- KLuS2(0001)/TiO2(101) (I4_1/amd) junction: r²SCAN+rVV10 with HSE06 band edges valence band offset Ev(film) − Ev(substrate) 3.14 eV, conduction band offset Ec(film) − Ec(substrate) 2.83 eV
- MgRh2O4(111)/ScAl3C3(0001) junction: r²SCAN+rVV10 with HSE06 band edges valence band offset Ev(film) − Ev(substrate) -2.24 eV, conduction band offset Ec(film) − Ec(substrate) 0.149 eV
- BaHCl(001)/Bi2Te3(0001) junction: r²SCAN+rVV10 with HSE06 band edges valence band offset Ev(film) − Ev(substrate) -0.619 eV, conduction band offset Ec(film) − Ec(substrate) 3.55 eV
- Pnma Ca2GeO4(101) on P63mc CdS(10-10): r²SCAN+rVV10 with HSE06 band edges valence band offset Ev(film) − Ev(substrate) -1.50 eV, conduction band offset Ec(film) − Ec(substrate) 1.76 eV
- Bi4O7(100)/MgBr2(0001) junction, coincidence cell 2: r²SCAN+rVV10 with HSE06 band edges valence band offset Ev(film) − Ev(substrate) 1.25 eV, conduction band offset Ec(film) − Ec(substrate) -2.12 eV
- Pnma CaZrO3(010) on Pm-3m BaSnO3(100): r²SCAN+rVV10 with HSE06 band edges valence band offset Ev(film) − Ev(substrate) 0.370 eV, conduction band offset Ec(film) − Ec(substrate) 3.42 eV
- F-43m AlP(110) on P4mm BaTiO3(110), fit 4: r²SCAN+rVV10 with HSE06 band edges valence band offset Ev(film) − Ev(substrate) 1.03 eV, conduction band offset Ec(film) − Ec(substrate) 0.00765 eV
- InN(0001)A/GeSb2Te4(0001) junction: r²SCAN+rVV10 with HSE06 band edges valence band offset Ev(film) − Ev(substrate) -1.50 eV, conduction band offset Ec(film) − Ec(substrate) -1.04 eV
- hexagonal BN(0001)/ThS2(001) junction: r²SCAN+rVV10 with HSE06 band edges valence band offset Ev(film) − Ev(substrate) -1.68 eV, conduction band offset Ec(film) − Ec(substrate) 2.18 eV
- BaAl2O4(0001)/MgMoN2(0001) junction: r²SCAN+rVV10 with HSE06 band edges valence band offset Ev(film) − Ev(substrate) -5.00 eV, conduction band offset Ec(film) − Ec(substrate) -0.649 eV
- AlInP2(100) [zincblende (110)]/Ge(110) junction: r²SCAN+rVV10 with HSE06 band edges valence band offset Ev(film) − Ev(substrate) -1.37 eV, conduction band offset Ec(film) − Ec(substrate) 0.149 eV
- InSb(100)/SnTe(100) junction, coincidence cell 3: r²SCAN+rVV10 with HSE06 band edges valence band offset Ev(film) − Ev(substrate) -0.173 eV, conduction band offset Ec(film) − Ec(substrate) -0.339 eV